Formula & Space group & System & Theory & Remark & Result \\
\hline
monoclinic gallium oxide & - & La replacing Ga (La$_{\mathrm{Ga}}$), octahedral Ga site, neutral charge state & GGA-PBEsol & - & distance from La to O (the 5th to 6th nearest O) 2.42 Å; stretching force constant between La and O (the 5th to 6th nearest O) 3.7 eV/Å² \\
MgO & Fm-3m & recoiling O atom, bonded to 6 Mg, 184-atom cell at 0 K, kicked along [0.59 -0.85 -1], 46° from pointing at a bonded neighbour, on a line that passes 0.8 Å from the Mg atom 3.5 Å ahead, one trajectory after a recoil of 35.7 eV & r2SCAN molecular dynamics & - & distance of the struck atom from its site (at 2.71 fs) 0.56 Å; distance of the struck atom from its site (at 3.8 fs) 0.77 Å; distance of the struck atom from its site (at 5.48 fs) 1.09 Å; distance of the struck atom from its site (at 8.47 fs) 1.61 Å; distance of the struck atom from its site (at 12.52 fs) 2.24 Å; distance of the struck atom from its site (at 18.33 fs) 2.75 Å \\
α-quartz SiO2 & P3221 & Ga on Si's site, in its lowest form at each charge & HSE06 & the supercell may bias an open shell's anisotropy; not checked against measurements & slope of the formation energy with tensile biaxial strain in the (001) plane (charge 0) -46 meV/%; slope of the formation energy with tensile strain under uniaxial stress along [100] (charge 0, minimum over orientations) -31 meV/%; slope of the formation energy with tensile strain under uniaxial stress along [100] (charge 0, maximum over orientations) -6 meV/% \\
formation of Ta(NH$_2$)(HI)I* from Ta(NH$_3$)I$_2$* on the N-terminated (10-11) facet of ε-phase TaN & - & - & harmonic transition-state theory on r2SCAN+rVV10//rev-vdW-DF2 & the same calculation in rev-vdW-DF2 missed its lab check on barriers; the barrier may be far too high, as the path may not begin at the reactant's lowest pose; only an estimate, as no saddle converged & log10 of the forward rate constant in s⁻¹ (200 °C) -8.2; log10 of the forward rate constant in s⁻¹ (300 °C) -4.6; log10 of the forward rate constant in s⁻¹ (400 °C) -2.2; log10 of the backward rate constant in s⁻¹ (300 °C) 7.9 \\